Simulation summary

- SiGe [C2/c], (001) surface, 8.3 Å film, hydrogen-capped: DFT-PBE (remark: doubtful: it includes the strain energy of another functional's geometry) excess energy per unit surface area vs. the bulk and free H2 molecules 0.533 J/m2
- cubic NbNiSi [F-43m, cubic], (110) facet, slab thickness = 3.9 Å: DFT (LDA) mean distance to the closest neighbouring atom 2.326 Å, distance between the top and bottom atomic planes of the slab 1.983 Å, minimum atomic pair distance r_min 2.284 Å
- chalcopyrite LiInTe2 [I-42d, tetragonal], (110) facet, slab thickness = 9.2 Å: HSE06@PBE calculated minimum vertical band gap 2.382 eV [measured: bulk LiInTe2 (chalcopyrite, I-42d): band gap 1.46 eV]
- rhombohedral Bi2GaAlO6 [R3, rhombohedral], Sn dopant on a Bi site (Sn(Bi)) (site 1 of 2), 1 out of 8: DFT (LDA) substitution energy 0.63 eV
- hexagonal Ru7Rh3 [P-6m2, hexagonal]: DFT-PBE near-Fermi-level density of states (DOS, window half-width ≈ 0.4 eV) 1.002 states/eV per atom
- La2S3 [Pnma], (010) surface, 8.2 Å film: DFT (LDA) CBM depth below vacuum 3.56 eV
- trigonal ScGaAlN3 [P3m1, trigonal], neutral Ga antisite on the Al site (Ga(Al)), 24-atom simulation cell, with respect to the elemental phases: DFT-PBE E_f 2.33 eV
- zincblende ZrC [F-43m, cubic], neutral O in an interstitial position (O(i)), 32 atoms per supercell: DFT-PBE calculated widest band gap in the vicinity of the Fermi level 0.475 eV, calculated energy gap between occupied and unoccupied states 0.000 eV
- ThWB4 [Cmmm]: DFT-r2SCAN E_form -0.56 eV per atom
- rhombohedral InAl2GaO6 [R3, rhombohedral]: DFT (LDA) (remark: doubtful: it includes the strain energy of another functional's geometry) E_form -2.62 eV per atom
- Al5InGa2P6As2 [P1]: PET-OMat-S (machine-learned potential) E_form -0.48 eV per atom
- In2Ga2SSe3 [P3m1], neutral Ga-on-In antisite (next to 1 Ga and 3 S), 32-atom cell, from the pure elements: rev-vdW-DF2 (remark: doubtful: it includes the strain energy of another functional's geometry) E_f -0.24 eV
- Zn2STe [R3m], (11-20) surface, 6.1 Å film: DFT (LDA) CBM depth below vacuum 3.87 eV
- monoclinic ordered Mg0.875Zn0.125O [P2/m, monoclinic], Li dopant on a Mg site (Li(Mg)) (site 3 of 5), with 7.14% lithium: PBEsol0 net spin magnetisation per cell 1 μB, largest on-site spin moment 0.168 μB
- Ta3CN2 [Ama2], (010) surface, 9.0 Å film: DFT-PBE near-Fermi-level density of states (DOS, window half-width ≈ 0.2 eV) 0.477 states/eV per atom
- orthorhombic Ru2NiAl3 [Cmmm, orthorhombic], (100) facet, slab thickness = 8.2 Å: DFT-PBE (remark: doubtful: it includes the strain energy of another functional's geometry) surface energy σ 2.26 J/m2
- monoclinic ordered Sn0.25Si0.75O2 [C2, monoclinic]: PW91 directional harmonic mean hole mass ⟨1/m_h*⟩⁻¹ 3.177 m_e
- trigonal In2AlP2As [P3m1, trigonal], (11-20) facet, slab thickness = 4.2 Å: DFT-PBE mean distance to the closest neighbouring atom 2.438 Å, distance between the top and bottom atomic planes of the slab 2.966 Å, minimum atomic pair distance r_min 2.308 Å
- cubic Y2Mn2O7 [Fd-3m, cubic], neutral Mn monovacancy (V(Mn)), 44-atom simulation cell, with respect to the elemental phases: vdW-DF-cx (remark: doubtful: it includes the strain energy of another functional's geometry) E_f 9.79 eV
- BAlN2 [Pmn21], (010) surface, 15.1 Å film: DFT-r2SCAN (remark: doubtful: it includes the strain energy of another functional's geometry) surface energy σ 6.13 J/m2
- tetragonal Cs2Pb2BrCl5 [I4/mmm, tetragonal]: DFT-PBEsol average volume per atom 36.2 Å³/atom
- Si3C2Ge [Imm2], (100) surface, 4.8 Å film: DFT-PBEsol calculated energy band gap 0.00 eV
- M'-type YTaO4, neutral Y antisite on the Ta site (Y(Ta)), 24 atoms per supercell: DFT-r2SCAN mean radial displacement of the defect's first coordination shell (positive outward) 0.202 Å, largest displacement of a host atom 0.369 Å
- tetragonal WSi2 [I4/mmm], (110) surface, 6.8 Å film: PET-MAD-S 1.6 (machine-learned potential) surface energy σ 2.31 J/m2
- tetragonal Sr2ZrTiO6 [I4/m, tetragonal], (100) facet, slab thickness = 8.4 Å: B3LYP calculated energy band gap 4.81 eV
- TeO2, (001)-oriented film, approx. thickness 9 Å, Si instead of the outermost Te: HSE06@PBE ionization energy 7.62 eV
- cubic NbCoPb [F-43m, cubic]: MACE-MPA-0 (machine-learned potential) (remark: without LO-TO splitting) highest optical phonon frequency at Γ 230 cm-1
- orthorhombic PtNiSi2 [Pmn2_1, orthorhombic], (010) facet, slab thickness = 10.7 Å: DFT-PBE surface energy σ 1.81 J/m2
- antifluorite Mg2Sn [Fm-3m, cubic], (110) facet, slab thickness = 7.1 Å: DFT-PBEsol surface energy σ 0.72 J/m2
- monoclinic ordered Ta0.5Nb0.5N [C2, monoclinic]: revTPSS (remark: doubtful) directional harmonic mean hole mass ⟨1/m_h*⟩⁻¹ 0.807 m_e
- tetragonal Bi2O2Se [I4/mmm, tetragonal], (101) facet, slab thickness = 3.7 Å: HSE06+D3(BJ) calculated energy band gap 2.40 eV
- ZnV2O6 [C2], neutral O vacancy (site 2 of 3), 36-atom cell: DFT-r2SCAN net spin magnetisation per cell 2 μB, largest on-site spin moment 0.654 μB